First-principles data

At the r²SCAN+SOC level, BaIr$_2$B$_2$ (space group I4/mmm, tetragonal) (r2SCAN structure) shows a ballistic conductance per area (across the (001) plane) of 0.190 ×10¹⁵ S/m², a ballistic conductance per area (across the (100) plane) of 0.276 ×10¹⁵ S/m², a ballistic conductance per area (across the (110) plane) of 0.301 ×10¹⁵ S/m², a ballistic conductance per area (across the (101) plane) of 0.271 ×10¹⁵ S/m² and a ballistic conductance per area (across the (111) plane) of 0.296 ×10¹⁵ S/m².
According to GGA-PBEsol, K$_2$Ni$_{12}$As$_7$ (space group P$\bar{6}$, hexagonal) (r2SCAN structure) has a ballistic conductance per area (across the (0001) plane) of 0.560 ×10¹⁵ S/m², a ballistic conductance per area (across the (10-10) plane) of 0.240 ×10¹⁵ S/m², a ballistic conductance per area (across the (11-20) plane) of 0.238 ×10¹⁵ S/m² and a ballistic conductance per area (across the (10-11) plane) of 0.516 ×10¹⁵ S/m².
According to HSE, rhodium monoboride (space group P6$_3$/mmc, hexagonal) (r2SCAN structure) has a ballistic conductance per area (across the (0001) plane) of 0.469 ×10¹⁵ S/m², a ballistic conductance per area (across the (10-10) plane) of 0.317 ×10¹⁵ S/m², a ballistic conductance per area (across the (11-20) plane) of 0.324 ×10¹⁵ S/m² and a ballistic conductance per area (across the (10-11) plane) of 0.390 ×10¹⁵ S/m².
At the r²SCAN+SOC level, body-centered tetragonal indium (remark: not checked against measurements) shows a ballistic conductance per area (across the (001) plane) of 1.06 ×10¹⁵ S/m², a ballistic conductance per area (across the (100) plane) of 0.946 ×10¹⁵ S/m², a ballistic conductance per area (across the (110) plane) of 1.02 ×10¹⁵ S/m², a ballistic conductance per area (across the (101) plane) of 0.997 ×10¹⁵ S/m², a ballistic conductance per area (across the (111) plane) of 1.00 ×10¹⁵ S/m² and a ballistic conductance per area (mean over all planes) of 0.998 ×10¹⁵ S/m².
According to r²SCAN, CaIrSn$_2$ (space group Cmcm, orthorhombic) (r2SCAN structure, axes a < c < b) has a ballistic conductance per area (across the (111) plane) of 0.413 ×10¹⁵ S/m².
According to GGA-PBEsol, TaRhP (space group Pnma, orthorhombic) (r2SCAN structure, axes b < a < c) has a ballistic conductance per area (across the (001) plane) of 0.495 ×10¹⁵ S/m², a ballistic conductance per area (across the (100) plane) of 0.481 ×10¹⁵ S/m², a ballistic conductance per area (across the (010) plane) of 0.495 ×10¹⁵ S/m², a ballistic conductance per area (across the (110) plane) of 0.487 ×10¹⁵ S/m², a ballistic conductance per area (across the (101) plane) of 0.479 ×10¹⁵ S/m² and a ballistic conductance per area (across the (011) plane) of 0.499 ×10¹⁵ S/m².
According to HSE, rammelsbergite (NiAs2) (space group Pnnm) (r2SCAN structure, axes c < a < b) has a ballistic conductance per area (across the (111) plane) of 0.439 ×10¹⁵ S/m².
At the LAK level, Ti3O (space group P-31c) (r2SCAN structure) shows a ballistic conductance per area (across the (0001) plane) of 0.272 ×10¹⁵ S/m², a ballistic conductance per area (across the (10-10) plane) of 0.163 ×10¹⁵ S/m², a ballistic conductance per area (across the (11-20) plane) of 0.167 ×10¹⁵ S/m² and a ballistic conductance per area (across the (10-11) plane) of 0.196 ×10¹⁵ S/m².
At the HSE level, Zr6CuBi2 (space group P-62m) (r2SCAN structure) shows a ballistic conductance per area (across the (0001) plane) of 0.643 ×10¹⁵ S/m², a ballistic conductance per area (across the (10-10) plane) of 0.202 ×10¹⁵ S/m², a ballistic conductance per area (across the (11-20) plane) of 0.204 ×10¹⁵ S/m² and a ballistic conductance per area (across the (10-11) plane) of 0.571 ×10¹⁵ S/m².
According to HSE, β-Pd$_2$As (r2SCAN structure) has a ballistic conductance per area (across the (0001) plane) of 0.489 ×10¹⁵ S/m², a ballistic conductance per area (across the (10-10) plane) of 0.514 ×10¹⁵ S/m², a ballistic conductance per area (across the (11-20) plane) of 0.519 ×10¹⁵ S/m² and a ballistic conductance per area (across the (10-11) plane) of 0.490 ×10¹⁵ S/m².
At the r²SCAN level, Cu$_2$HfIn (space group Fm$\bar{3}$m, cubic) (remark: not checked against measurements) shows a ballistic conductance per area (across the (001) plane) of 0.558 ×10¹⁵ S/m², a ballistic conductance per area (across the (110) plane) of 0.591 ×10¹⁵ S/m², a ballistic conductance per area (across the (111) plane) of 0.631 ×10¹⁵ S/m² and a ballistic conductance per area (mean over all planes) of 0.597 ×10¹⁵ S/m².
According to GGA-PBEsol, ordered Mg$_{0.5}$Zn$_{0.5}$Ag (space group Fm$\bar{3}$m, cubic) (remark: not checked against measurements) has a ballistic conductance per area (across the (001) plane) of 0.865 ×10¹⁵ S/m², a ballistic conductance per area (across the (110) plane) of 0.848 ×10¹⁵ S/m², a ballistic conductance per area (across the (111) plane) of 0.886 ×10¹⁵ S/m² and a ballistic conductance per area (mean over all planes) of 0.865 ×10¹⁵ S/m².
According to GGA-PBEsol, Lu$_3$Cu$_3$Ga$_8$ (space group Immm, orthorhombic) (r2SCAN structure, axes a < b < c) has a ballistic conductance per area (across the (001) plane) of 0.245 ×10¹⁵ S/m², a ballistic conductance per area (across the (100) plane) of 0.332 ×10¹⁵ S/m², a ballistic conductance per area (across the (010) plane) of 0.340 ×10¹⁵ S/m², a ballistic conductance per area (across the (110) plane) of 0.329 ×10¹⁵ S/m², a ballistic conductance per area (across the (101) plane) of 0.325 ×10¹⁵ S/m² and a ballistic conductance per area (across the (011) plane) of 0.333 ×10¹⁵ S/m².
According to r²SCAN, Rh3Se8 (space group R-3) (r2SCAN structure) has a ballistic conductance per area (across the (0001) plane) of 0.0837 ×10¹⁵ S/m², a ballistic conductance per area (across the (10-10) plane) of 0.249 ×10¹⁵ S/m², a ballistic conductance per area (across the (11-20) plane) of 0.246 ×10¹⁵ S/m² and a ballistic conductance per area (across the (10-11) plane) of 0.209 ×10¹⁵ S/m².
According to GGA-PBEsol, α-titanium aluminum carbide 312 (r2SCAN structure) has a ballistic conductance per area (across the (0001) plane) of 0.173 ×10¹⁵ S/m², a ballistic conductance per area (across the (10-10) plane) of 0.464 ×10¹⁵ S/m², a ballistic conductance per area (across the (11-20) plane) of 0.450 ×10¹⁵ S/m² and a ballistic conductance per area (across the (10-11) plane) of 0.460 ×10¹⁵ S/m².
According to r²SCAN+SOC, LuCuSn (space group P6$_3$mc, hexagonal) (r2SCAN structure) has a ballistic conductance per area (across the (0001) plane) of 0.0854 ×10¹⁵ S/m², a ballistic conductance per area (across the (10-10) plane) of 0.145 ×10¹⁵ S/m², a ballistic conductance per area (across the (11-20) plane) of 0.149 ×10¹⁵ S/m² and a ballistic conductance per area (across the (10-11) plane) of 0.135 ×10¹⁵ S/m².
At the LAK level, LuAu$_2$ (space group I4/mmm, tetragonal) (r2SCAN structure) shows a ballistic conductance per area (across the (001) plane) of 0.511 ×10¹⁵ S/m², a ballistic conductance per area (across the (100) plane) of 0.447 ×10¹⁵ S/m², a ballistic conductance per area (across the (110) plane) of 0.476 ×10¹⁵ S/m², a ballistic conductance per area (across the (101) plane) of 0.477 ×10¹⁵ S/m² and a ballistic conductance per area (across the (111) plane) of 0.478 ×10¹⁵ S/m².
According to GGA-PBEsol, tetragonal yttrium dicarbide (space group I4/mmm, tetragonal) (remark: not checked against measurements) has a ballistic conductance per area (across the (001) plane) of 0.839 ×10¹⁵ S/m², a ballistic conductance per area (across the (100) plane) of 0.698 ×10¹⁵ S/m², a ballistic conductance per area (across the (110) plane) of 0.647 ×10¹⁵ S/m², a ballistic conductance per area (across the (101) plane) of 0.742 ×10¹⁵ S/m², a ballistic conductance per area (across the (111) plane) of 0.683 ×10¹⁵ S/m² and a ballistic conductance per area (mean over all planes) of 0.737 ×10¹⁵ S/m².
At the TASK level, rock-salt SnP (space group Fm-3m) (remark: not checked against measurements) shows a ballistic conductance per area (across the (001) plane) of 0.714 ×10¹⁵ S/m², a ballistic conductance per area (across the (110) plane) of 0.817 ×10¹⁵ S/m², a ballistic conductance per area (across the (111) plane) of 0.860 ×10¹⁵ S/m² and a ballistic conductance per area (mean over all planes) of 0.804 ×10¹⁵ S/m².
At the r²SCAN level, Pd2Tl (space group Pnma) (r2SCAN structure, axes b < a < c) shows a ballistic conductance per area (across the (001) plane) of 0.610 ×10¹⁵ S/m², a ballistic conductance per area (across the (100) plane) of 0.332 ×10¹⁵ S/m², a ballistic conductance per area (across the (010) plane) of 0.527 ×10¹⁵ S/m², a ballistic conductance per area (across the (110) plane) of 0.473 ×10¹⁵ S/m², a ballistic conductance per area (across the (101) plane) of 0.438 ×10¹⁵ S/m² and a ballistic conductance per area (across the (011) plane) of 0.589 ×10¹⁵ S/m².
According to GGA-PBEsol, niobium monosulfide (space group P$\bar{6}$m2, hexagonal) (remark: not checked against measurements) has a ballistic conductance per area (across the (0001) plane) of 1.11 ×10¹⁵ S/m², a ballistic conductance per area (across the (10-10) plane) of 0.843 ×10¹⁵ S/m², a ballistic conductance per area (across the (11-20) plane) of 0.848 ×10¹⁵ S/m², a ballistic conductance per area (across the (10-11) plane) of 0.974 ×10¹⁵ S/m² and a ballistic conductance per area (mean over all planes) of 0.943 ×10¹⁵ S/m².
At the LAK level, Ti3Rh2In3 (space group P-62m) (r2SCAN structure) shows a ballistic conductance per area (across the (0001) plane) of 0.330 ×10¹⁵ S/m², a ballistic conductance per area (across the (10-10) plane) of 0.173 ×10¹⁵ S/m², a ballistic conductance per area (across the (11-20) plane) of 0.170 ×10¹⁵ S/m² and a ballistic conductance per area (across the (10-11) plane) of 0.309 ×10¹⁵ S/m².
At the LAK level, Sc$_3$Ni$_4$Si$_4$ (space group Immm, orthorhombic) (r2SCAN structure, axes a < b < c) shows a ballistic conductance per area (across the (001) plane) of 0.317 ×10¹⁵ S/m², a ballistic conductance per area (across the (100) plane) of 0.399 ×10¹⁵ S/m², a ballistic conductance per area (across the (010) plane) of 0.252 ×10¹⁵ S/m², a ballistic conductance per area (across the (110) plane) of 0.368 ×10¹⁵ S/m², a ballistic conductance per area (across the (101) plane) of 0.391 ×10¹⁵ S/m² and a ballistic conductance per area (across the (011) plane) of 0.272 ×10¹⁵ S/m².
According to HSE, Al2NiSc (space group Cmcm) (r2SCAN structure, axes a < c < b) has a ballistic conductance per area (across the (001) plane) of 0.356 ×10¹⁵ S/m², a ballistic conductance per area (across the (100) plane) of 0.550 ×10¹⁵ S/m², a ballistic conductance per area (across the (010) plane) of 0.415 ×10¹⁵ S/m², a ballistic conductance per area (across the (110) plane) of 0.558 ×10¹⁵ S/m², a ballistic conductance per area (across the (101) plane) of 0.504 ×10¹⁵ S/m² and a ballistic conductance per area (across the (011) plane) of 0.411 ×10¹⁵ S/m².
According to GGA-PBEsol, AlB2-type niobium diboride (remark: not checked against measurements) has a ballistic conductance per area (across the (0001) plane) of 1.27 ×10¹⁵ S/m², a ballistic conductance per area (across the (10-10) plane) of 1.23 ×10¹⁵ S/m², a ballistic conductance per area (across the (11-20) plane) of 1.24 ×10¹⁵ S/m², a ballistic conductance per area (across the (10-11) plane) of 1.24 ×10¹⁵ S/m² and a ballistic conductance per area (mean over all planes) of 1.24 ×10¹⁵ S/m².
According to GGA-PBEsol, ZrRhGe (space group Pnma, orthorhombic) (r2SCAN structure, axes b < a < c) has a ballistic conductance per area (across the (111) plane) of 0.453 ×10¹⁵ S/m².
According to TASK, L21 Rh$_2$CuSn (remark: not checked against measurements) has a ballistic conductance per area (across the (001) plane) of 0.578 ×10¹⁵ S/m², a ballistic conductance per area (across the (110) plane) of 0.527 ×10¹⁵ S/m², a ballistic conductance per area (across the (111) plane) of 0.546 ×10¹⁵ S/m² and a ballistic conductance per area (mean over all planes) of 0.547 ×10¹⁵ S/m².
At the HSE level, copper disulfide (space group Pnnm, orthorhombic) (r2SCAN structure, axes c < a < b) shows a ballistic conductance per area (across the (111) plane) of 0.619 ×10¹⁵ S/m².
At the HSE level, Zr$_2$Al (space group I4/mcm, tetragonal) (r2SCAN structure) shows a ballistic conductance per area (across the (001) plane) of 0.599 ×10¹⁵ S/m², a ballistic conductance per area (across the (100) plane) of 0.451 ×10¹⁵ S/m², a ballistic conductance per area (across the (110) plane) of 0.451 ×10¹⁵ S/m², a ballistic conductance per area (across the (101) plane) of 0.608 ×10¹⁵ S/m² and a ballistic conductance per area (across the (111) plane) of 0.575 ×10¹⁵ S/m².
At the LAK level, ZrIrSi (space group Pnma, orthorhombic) (r2SCAN structure, axes b < a < c) shows a ballistic conductance per area (across the (001) plane) of 0.425 ×10¹⁵ S/m², a ballistic conductance per area (across the (100) plane) of 0.334 ×10¹⁵ S/m², a ballistic conductance per area (across the (010) plane) of 0.429 ×10¹⁵ S/m², a ballistic conductance per area (across the (110) plane) of 0.391 ×10¹⁵ S/m², a ballistic conductance per area (across the (101) plane) of 0.402 ×10¹⁵ S/m² and a ballistic conductance per area (across the (011) plane) of 0.438 ×10¹⁵ S/m².
According to LAK, Pd$_2$In (space group Pnma, orthorhombic) (r2SCAN structure, axes b < a < c) has a ballistic conductance per area (across the (001) plane) of 0.673 ×10¹⁵ S/m², a ballistic conductance per area (across the (100) plane) of 0.459 ×10¹⁵ S/m², a ballistic conductance per area (across the (010) plane) of 0.613 ×10¹⁵ S/m², a ballistic conductance per area (across the (110) plane) of 0.566 ×10¹⁵ S/m², a ballistic conductance per area (across the (101) plane) of 0.513 ×10¹⁵ S/m² and a ballistic conductance per area (across the (011) plane) of 0.668 ×10¹⁵ S/m².
At the r²SCAN+SOC level, CaPtSi (space group Pnma, orthorhombic) (r2SCAN structure, axes b < a < c) shows a ballistic conductance per area (across the (111) plane) of 0.474 ×10¹⁵ S/m².